DFT-r2SCAN gives Tl2BeSnF6 (space group P1) a computed lowest direct bandgap including spin-orbit interaction of 3.29 eV. r2SCAN+rVV10 predicts that LiPbAcTe3 (space group P21/m) has a computed lowest direct bandgap including spin-orbit interaction of 1.42 eV. r2SCAN+rVV10 gives monoclinic SbF4 (space group No. 14) a computed lowest direct bandgap including spin-orbit interaction of 4.13 eV. r2SCAN+rVV10 gives monoclinic K2HgSnS4 (space group No. 5) a computed lowest direct bandgap including spin-orbit interaction of 2.44 eV.